Computed values

Within r2SCAN+rVV10//rev-vdW-DF2, the reaction AlI* → Al* + I* on Al/Cu-terminated η2-CuAl(001) (axes b < c < a) (remark: the same calculation in rev-vdW-DF2 missed its lab check) is found to have an activation energy from the adsorbed reactant of 0.25 eV and an E_TS relative to the gas-phase reactant of -2.11 eV.
Within RPBE//rev-vdW-DF2, the reaction Co(iPr-dad)2* → Co(iPr-dad)* + iPr-dad* on Co/Si-terminated CoSi(100) precovered with 20.5 Co per nm² (1.56 nm² cell, iPr-dad: 1,4-diisopropyl-1,4-diazabutadiene) (remark: may include the slab's own magnetism; the barrier may be far too high, as the path may not begin at the reactant's lowest pose; the surface itself rearranges; DFT didn't follow the whole path) is found to have an activation energy from the adsorbed reactant of 2.45 eV.
the reaction CH3C(O)2CHC(O)O* → CH3C(O)2CC(O)O* + H* on Rh(100) was studied in rev-vdW-DF2 (remark: this method missed its lab check), where its activation energy from the adsorbed reactant equals 0.92 eV.
Within optB88-vdW//rev-vdW-DF2, the reaction Si3H8* → SiH3SiH2* + SiH3* on Si-terminated C54-TiSi2(111) precovered with 3.7 N(CH3)2 per nm² (periodic surface cell of 1.36 square nanometres) (remark: the same calculation in rev-vdW-DF2 missed its lab check on clean surfaces' barriers; an adsorbed state may be short-lived; it may split as it lands; the layer rearranges into a higher form than its reference, and a lower one may exist; a lower path, on which other bonds change too, may exist) is found to have an activation energy from the adsorbed reactant of 1.37 eV.
Within rev-vdW-DF2, the reaction Al(CH3)2Cl* → Al(CH3)Cl* + CH3* on Al-terminated γ-TiAl(110) precovered with 7.3 Br per nm² (periodic surface cell of 1.37 square nanometres) (remark: this method missed its lab check on clean surfaces' barriers; the surface itself rearranges; the layer has a lower arrangement that the search missed; the barrier may be too high, as the path starts above the reactants' lowest state; may include a further rebuilding of the surface) is found to have an activation energy from the adsorbed reactant of 0.86 eV.
CF3CO(a) → CCF3(a) + O(a) on the Ir(111) surface with a preadsorbed oxygen density of 5.8 atoms/nm² (periodic surface cell of 1.03 square nanometres) was studied in r2SCAN+rVV10//rev-vdW-DF2 (remark: the same calculation in rev-vdW-DF2 missed its lab check on clean surfaces' barriers; the barrier may be too high, as the path starts above the reactants' lowest state), where its activation energy from the adsorbed reactant equals 1.96 eV, its reverse barrier height, E_b,rev, from products at infinite separation on the surface equals 1.86 eV and its change in apparent activation energy relative to the clean surface, both measured from the gas phase equals 0.76 eV.
Si3H8* dissociation to SiH3SiH2SiH2* + H* over Si-precovered, Si-terminated NbSi2(10-12) (13.7 adatoms/nm²) (periodic surface cell of 1.53 square nanometres) was studied in r2SCAN+rVV10//rev-vdW-DF2 (remark: the same calculation in rev-vdW-DF2 missed its lab check on clean surfaces' barriers; the layer has a lower arrangement that the search missed), where its activation energy from the adsorbed reactant equals 0.58 eV, its reverse barrier height, E_b,rev, from products at infinite separation on the surface equals 1.69 eV and its E_TS relative to the gas-phase reactant equals 0.03 eV.
Within r2SCAN+rVV10//rev-vdW-DF2, the reaction Si2H6* → 2 SiH3* on Ni-terminated δ-Ni2Si(100) (axes b < a < c) precovered with 5.7 CO per nm² (periodic surface cell of 1.05 square nanometres) (remark: the same calculation in rev-vdW-DF2 missed its lab check on clean surfaces' barriers; an adsorbate has partly split; it may split as it lands; the layer rearranges into a higher form than its reference, and a lower one may exist) is found to have an activation energy from the adsorbed reactant of 0.28 eV.
the reaction Hf(CH3O)(MeCp)(CH3)* → Hf(CH3O)(CH3)* + (MeCp)* on Hf/N-terminated HfN(100) was studied in rev-vdW-DF2 (remark: this method missed its lab check), where its activation energy from the adsorbed reactant equals 1.49 eV.
the reaction Ru(C6H6)(chd)* → Ru(chd)* + C6H6* on Al-terminated RuAl(100) precovered with 1.2 chd per nm² (1.61 nm² cell, chd: 1,3-cyclohexadiene) was studied in rev-vdW-DF2 (remark: this method missed its lab check on clean surfaces' barriers; DFT didn't follow the whole path), where its activation energy from the adsorbed reactant equals 1.36 eV and its E_TS relative to the gas-phase reactant equals 0.58 eV.
Within rev-vdW-DF2, the reaction SiH2Cl2* → SiHCl2* + H* on Si-terminated CoSi2(111) precovered with 3.4 acac per nm² (1.49 nm² cell, acac: acetylacetonate) (remark: this method missed its lab check on clean surfaces' barriers; the surface itself rearranges; the layer rearranges into a lower form than its reference; an adsorbed state may be short-lived; the layer has a lower arrangement that the search missed; counts from the reactant's rearranged layer; the top may be too high, as its layer is in a higher form than the reactant's) is found to have an activation energy from the adsorbed reactant of 1.02 eV.
splitting of chemisorbed MoCl4 into adsorbed MoCl3 and a chlorine adatom on Si-terminated Mo5Si3(110) was studied in r2SCAN+rVV10//rev-vdW-DF2 (remark: the same calculation in rev-vdW-DF2 missed its lab check; a bond is so stretched that an adsorbate may be little more than its pieces; the path may not begin at the reactant's pose; it probably has a faster way to split), where its activation energy from the adsorbed reactant equals 0.02 eV.
*Ni(CH2CHCH2)2 → *Ni(CH2CHCH2) + *CH2CHCH2 on NiSi(111) (Ni/Si-terminated, Si precoverage 2.6 nm⁻²) (periodic surface cell of 1.16 square nanometres) was studied in r2SCAN+rVV10//rev-vdW-DF2 (remark: the same calculation in rev-vdW-DF2 missed its lab check on clean surfaces' barriers), where its activation energy from the adsorbed reactant equals 0.46 eV, its E_TS relative to the gas-phase reactant equals -1.51 eV and its change in apparent activation energy relative to the clean surface, both measured from the gas phase equals 1.41 eV.
Within r2SCAN+rVV10//rev-vdW-DF2, the reaction SiH3CH3* → CH3* + SiH3* on Ru/Si-terminated CsCl-type RuSi(110) precovered with 13.4 O per nm² (periodic surface cell of 0.97 square nanometres) (remark: the same calculation in rev-vdW-DF2 missed its lab check on clean surfaces' barriers; the surface itself rearranges; the layer rearranges into a lower form than its reference; it may split as it lands; the layer has a lower arrangement that the search missed; counts from the reactant's rearranged layer; the top may be too high, as its layer is in a higher form than the reactant's; may include a further rebuilding of the surface) is found to have an activation energy from the adsorbed reactant of 3.90 eV.
the reaction AlH3(N(CH3)3)* → AlH2(N(CH3)3)* + H* on Al/Co-terminated CoAl(110) precovered with 14.3 Al per nm² (periodic surface cell of 0.91 square nanometres) was studied in RPBE//rev-vdW-DF2 (remark: the barrier may be too high, as the path starts above the reactants' lowest state), where its activation energy from the adsorbed reactant equals 0.56 eV, its E_TS relative to the gas-phase reactant equals -0.42 eV and its change in apparent activation energy relative to the clean surface, both measured from the gas phase equals 2.02 eV.
the WSi2(112) surface reaction CH3C(CH3)CH3* → CH3C(CH2)CH3* + H* (tetragonal structure, Si-terminated slab, 14.5 at./nm² of preadsorbed Si) (periodic surface cell of 1.24 square nanometres) was studied in RPBE//rev-vdW-DF2 (remark: the surface itself rearranges; the layer rearranges into a lower form than its reference; an adsorbed state may be short-lived; the search may have missed a lower arrangement of the layer), where its activation energy from the adsorbed reactant equals 1.81 eV.
the reaction Ru(EtCp)(dmpd)* → Ru(CH3C(CH2)CHC(CH2)CH2)(EtCp)* + H* on Ru(10-15) precovered with 11.8 H per nm² (1.69 nm² cell, dmpd: 2,4-dimethylpentadienyl) was studied in RPBE//rev-vdW-DF2 (remark: the reactant is unbound in this method, so this means little), where its activation energy from the adsorbed reactant equals 0.92 eV.
the reaction Al(CH3)2Cl* → Al(CH3)Cl* + CH3* on the Al/Rh termination of RhAl(110) precovered by Cl at 5.9 per nm² (periodic surface cell of 1.01 square nanometres) was studied in rev-vdW-DF2 (remark: this method missed its lab check on clean surfaces' barriers; the layer rearranges into a higher form than its reference, and a lower one may exist; an adsorbed state may be short-lived; the barrier may be too high, as the path starts above the reactants' lowest state), where its activation energy from the adsorbed reactant equals 0.38 eV.
the reaction HfCpCl* → Hf(Cp)* + Cl* on Si-terminated HfSi(210) (axes b < c < a) was studied in optB88-vdW//rev-vdW-DF2 (remark: the same calculation in rev-vdW-DF2 missed its lab check), where its activation energy from the adsorbed reactant equals 1.23 eV.
Within rev-vdW-DF2, CH3CH(CH3)OH* → CH3C(CH3)OH* + H* on Mo(110) already carrying 2.7 × 10¹⁴ CH2CHCH2/cm² (periodic surface cell of 1.12 square nanometres) (remark: this method missed its lab check on clean surfaces' barriers) is found to have an activation energy from the adsorbed reactant of 1.16 eV, an E_TS relative to the gas-phase reactant of 0.45 eV and a change in apparent activation energy relative to the clean surface, both measured from the gas phase of 0.60 eV.
Within optB88-vdW//rev-vdW-DF2, the reaction N2H4* → NH2NH* + H* on Pt(111) (remark: the same calculation in rev-vdW-DF2 missed its lab check) is found to have an activation energy from the adsorbed reactant of 0.86 eV and an E_TS relative to the gas-phase reactant of -0.66 eV.
Within rev-vdW-DF2, the reaction AlH(CH3)2* → AlH(CH3)* + CH3* on Al/Sc-terminated Al3Sc(111) precovered with 2.5 acac per nm² (2.03 nm² cell, acac: acetylacetonate) (remark: this method missed its lab check on clean surfaces' barriers) is found to have an activation energy from the adsorbed reactant of 0.37 eV, a reverse barrier height, E_b,rev, from products at infinite separation on the surface of 0.87 eV and an E_TS relative to the gas-phase reactant of -1.01 eV.
Within RPBE//rev-vdW-DF2, the reaction SiH* → H* + Si* on Si/Ti-terminated Ti5Si3(0001) (remark: the program warned about an electronic state; the barrier may be too low, as DFT didn't follow the whole path) is found to have an activation energy from the adsorbed reactant of 0.26 eV.
the reaction Ta(HN(CH3)2)(N(CH3)2)4N* → Ta(N(CH3)2)4N* + HN(CH3)2* on N-terminated ε-TaN(10-11) was studied in r2SCAN+rVV10//rev-vdW-DF2 (remark: the same calculation in rev-vdW-DF2 missed its lab check), where its activation energy from the adsorbed reactant equals 0.23 eV.
Within rev-vdW-DF2, splitting of chemisorbed CH3CH2CH3 into adsorbed CH3CH2CH2 and a hydrogen adatom on Al-terminated Ni2Al3(10-11) (remark: this method missed its lab check) is found to have an activation energy from the adsorbed reactant of 1.09 eV and an E_TS relative to the gas-phase reactant of 0.79 eV.
the reaction Ir(acac)(CO)* → Ir(CO)* + acac* on Si-terminated IrSi(011) (axes b < a < c) (acac: acetylacetonate) was studied in RPBE//rev-vdW-DF2 (remark: DFT didn't follow the whole path; the top lies below the separated reactants or products), where its activation energy from the adsorbed reactant equals 0.00 eV.
Within rev-vdW-DF2, Cl transfer to the surface (Al(CH3)2Cl* → Al(CH3)2* + Cl*) on the Al-terminated Al3Ta(110) slab with a preadsorbed F layer of 15.1 atoms nm⁻² (periodic surface cell of 1.4 square nanometres) (remark: this method missed its lab check on clean surfaces' barriers; the surface itself rearranges; the layer rearranges into a lower form than its reference; the layer has a lower arrangement that the search missed; counts from the reactant's rearranged layer; the search may have missed a lower arrangement of the layer; may include a further rebuilding of the surface) is found to have an activation energy from the adsorbed reactant of 0.05 eV.
the reaction Ni(CH2CHCH2)2* → Ni(CH2CHCH2)* + CH2CHCH2* on Al/Ni-terminated NiAl(110) precovered with 6.4 CH3 per nm² (0.94 nm² cell) was studied in rev-vdW-DF2 (remark: this method missed its lab check on clean surfaces' barriers; the barrier may be far too high, as the path may not begin at the reactant's lowest pose; the layer rearranges into a higher form than its reference, and a lower one may exist), where its activation energy from the adsorbed reactant equals 1.17 eV and its E_TS relative to the gas-phase reactant equals 0.58 eV.